First-principles data

According to DFT-HSE06, Na2ZnPH (P21/m) has a calculated smallest direct gap of 2.465 eV.